Simulation summary

1. clean W(110) surface, bis(cyclopentadienyl)dimethylhafnium adsorbed on a full inhibitor layer of butanethiol (bound by BuSH → C4H9S* + ½ H2; 6.1 per nm²), 1.48 nm² supercell, gas pressure 10 Pa: transition-state theory on r2SCAN+rVV10 (remark: not checked against measurements; with estimated vibrations) log10 of the equilibrium fractional coverage by the intact molecule, ignoring reactions (250 °C) -10.6
2. bare TiN(100) slab, TiI4 adsorbed on a full inhibitor layer of butanethiol (bound by BuSH → C4H9S* + ½ H2; 5.6 per nm²), 1.78 nm² supercell, gas pressure 10 Pa: transition-state theory on r2SCAN+rVV10 (remark: not checked against measurements; its electronic state is in doubt; the reference layer relaxed to a lower form; with estimated vibrations) log10 of the equilibrium fractional coverage by the intact molecule, ignoring reactions (400 °C) -11.1
3. bare Ru(0001), (cyclopentadienyl)tris(dimethylamido)hafnium adsorbed on a full inhibitor layer of 1-octanethiol (bound by OctSH → C8H17S* + ½ H2; 5.7 per nm²), less one molecule per cell,, 1.57 nm² cell, gas at 10 Pa: transition-state theory on optB88-vdW//r2SCAN+rVV10 (remark: not checked against measurements; the reference layer relaxed to a lower form; with estimated vibrations) log10 of the equilibrium fractional coverage by the intact molecule, ignoring reactions (250 °C) -8.3
4. amorphous HfO2 with 6.7 OH per nm², HfCl4 adsorbed on a full inhibitor layer of 1,2,4-triazole (bound by triazole + OH* → C2H2N3* + H2O; 4.2 per nm²), 1.19 nm² cell, gas at 10 Pa: transition-state theory on rev-vdW-DF2//r2SCAN+rVV10 (remark: not checked against measurements; one patch of a glass that a learned potential made; with estimated vibrations) log10 of the equilibrium fractional coverage by the intact molecule, ignoring reactions (250 °C) -2.2
5. amorphous Si3N4 with 4.3 NH2 and 4.3 NH per nm², carrying the product of RuCpEt(CO)2 → RuC9H10O2* (with new covalent bonds), H2 adsorbed, 1.16 nm² supercell, gas pressure 10 Pa: transition-state theory on HSE06-D3(BJ)//r2SCAN+rVV10 (remark: not checked against measurements; one patch of a glass that a learned potential made; the reference surface relaxed to a lower form; the slab has a lower form) log10 of the equilibrium fractional coverage by the intact molecule, ignoring reactions (250 °C) -7.7
6. methylated amorphous SiO2 (a model of SiOCH), with 2.8 Si-CH3 and 1.4 OH per nm², dimethylamine adsorbed on a full inhibitor layer of (dimethylamino)trimethylsilane (bound by SiMe3(NMe2) + H* → SiC3H9* + C2H7N; 0.7 per nm²), 1.45 nm² cell, gas at 10 Pa: transition-state theory on rev-vdW-DF2//r2SCAN+rVV10 (remark: r2SCAN+rVV10 missed its lab check on layers' densities and losses; one patch of a glass that a learned potential made; the slab may have a lower form) log10 of the equilibrium fractional coverage by the intact molecule, ignoring reactions (250 °C) -8.9
7. amorphous TiO2 with 4.1 OH nm⁻² after the reaction O-H* + MoO2Br2 → O-MoO2Br* + HBr, H2 adsorbed, 1.46 nm² supercell, gas pressure 10 Pa: transition-state theory on r2SCAN+rVV10 (remark: not checked against measurements; one patch of a glass that a learned potential made; the precursor's own reaction is doubtful) log10 of the equilibrium fractional coverage by the intact molecule, ignoring reactions (250 °C) -7.3
8. bare Cu(111), (benzene)(1,3-cyclohexadiene)ruthenium adsorbed on a full inhibitor layer of aniline (bound by aniline → C6H6N* + ½ H2; 5.4 per nm²), 1.48 nm² cell, gas at 10 Pa: transition-state theory on r2SCAN+rVV10 (remark: not checked against measurements; with estimated vibrations) log10 of the equilibrium fractional coverage by the intact molecule, ignoring reactions (250 °C) -10.2